Calculated properties

compound & space group & system & method & result \\
\hline
KMgBi(100) & P4/nmm & slab thickness = 4.9 Å & HSE06@PBE & CBM depth below vacuum 2.1 eV \\
ordered GaP₀.₅As₀.₅(112̄0) & P3m1 & slab thickness = 3.9 Å & HSE06@PBE & IP 6.1 eV \\
Mg6TeSeO12 & R-3 & - & PBEsol & D_calc 4.217 g/cm3; average nearest-neighbor distance ⟨dNN⟩ 1.915 Å; lattice constant a 8.489 Å; c-axis length 10.31 Å; mean bond length at the Te site for 6-fold coordination 1.922 Å; mean bond length at the Se site for 6-fold coordination 1.824 Å \\
Sb₂STe₂ & P1 & - & PBE+D3(BJ) & lattice constant a 4.143 Å; length of lattice vector b 10.14 Å; c-axis length 10.92 Å \\